Task: estimate the r2SCAN+rVV10 result for AcI3 (space group P63/m).
Answer: energy above the convex hull 0.0 meV/atom, cohesive energy per atom 3.89 eV atom⁻¹, mass per unit volume 6.03 g/cm³ and formation energy per atom including spin-orbit coupling -1.822 eV atom⁻¹

Q: What does r2SCAN+rVV10 give for Rb2InP (space group Amm2)?
A: The closest In–P contact distance is 2.60 Å and the closest Rb–P contact distance is 3.54 Å.